DFT results

## InAlAsBi [Pmm2]
GGA-PBEsol results
maximum distance from Bi to its first-shell neighbors: 2.845 Å

## ZrSnSSe3 [P3m1], +2.4% biaxial strain in the (0001) plane
GW (G₀W₀@PBE) results
calculated bandgap energy: 1.17 eV